Computed values

Q: What does r2SCAN+U+rVV10 give for CrCaKBr$_6$ (space group P$\bar{3}$1c)?
A: The nearest neighbours (Cr–Br) is 2.53 Å, the nearest neighbours (Ca–Br) is 2.87 Å and the nearest neighbours (K–Br) is 3.21 Å.

Q: What does r2SCAN meta-GGA give for ZnPt$_2$Zr (space group Pmmn)?
A: The nearest neighbours (Pt–Zn) is 2.72 Å and the nearest neighbours (Zr–Pt) is 2.74 Å.

Q: What does r2SCAN meta-GGA give for Ir$_3$Tm$_5$ (space group P4/ncc)?
A: The nearest neighbours (Tm–Ir) is 2.79 Å.

Q: What does r2SCAN+rVV10 give for C$_{11}$H$_{13}$ON$_4$Cl (space group P1)?
A: The nearest neighbours (H–O) is 1.00 Å, the nearest neighbours (H–N) is 1.02 Å, the nearest neighbours (C–H) is 1.08 Å, the nearest neighbours (N–N) is 1.31 Å, the nearest neighbours (C–N) is 1.36 Å and the nearest neighbours (C–C) is 1.37 Å.